a 2-atom Mo cluster on Ru(0001), with a quarter layer of O in hcp hollows (2×2), lowest form found, unreacted with the surface by r²SCAN+rVV10 (remark: this method missed its lab check; rests on an intact structure that is metastable against reacting with the surface; the slab's magnetism may be an artefact) => Eb/n relative to isolated adatoms (positive = attractive) 0.45 eV, dissociation energy for loss of one atom as an isolated adatom 0.90 eV, ΔE per atom relative to bulk metal 1.83 eV, cohesive energy per atom of the adsorbed cluster, including its bonding to the surface, vs. free atoms (positive = bound) 4.15 eV